DFT results

formula  system  theory  remark  lowest harmonic frequency in the band [cm^-1]  maximum harmonic wavenumber among the band's modes [cm^-1]
bare Si(100), with buckled dimers (p(2×2))  band of the N-C stretch of CH2 bonded to C and N (mixed with the rock of CH3 bonded to C; the lower in wavenumber of 2 such; 2 modes per cell) at the reacting site after the step Hf(NEtMe)4 → Hf(NEtMe)3* + NEtMe*, 1.2 nm² cell  r2SCAN+rVV10  the product may have lower forms  851  864
(0001)-oriented β-Si3N4 with 6.0 NH2 and 6.0 NH surface species per nm²  band of the scissor of NH2 bonded to Si (2 modes per cell) at the reacting site after the step N-H* + HfCp(NMe2)3 → N-Hf(C5H5)(NMe2)2* + HNMe2, 1.5 nm² per periodic cell  r2SCAN+rVV10  such values missed their lab check in r2SCAN+rVV10; the product may have lower forms  1529  1547
amorphous SiO2 surface with 4.1 OH groups per nm²  band of the twist of CH2 bonded to C and N (mixed with the rock of CH3 bonded to C; 3 modes per cell) at the reacting site after the step O-H* + Hf(NEtMe)4 → O-Hf(NEtMe)3* + HNEtMe, 1.5 nm² per periodic cell  r2SCAN+rVV10  such values missed their lab check in r2SCAN+rVV10; one small patch, and a learned potential made the glass; the product may have lower forms  1288  1329
(0001) surface of AlN with three quarters of the outermost aluminum atoms bonded to OH and the remainder to H2O  band of the scissor of OH2 bonded to Al (the lower in wavenumber of 2 such; 2 modes per cell), 1.0 nm² per periodic cell  r2SCAN+rVV10  the slab has an unscreened polarization field; noisy force constants  1527  1548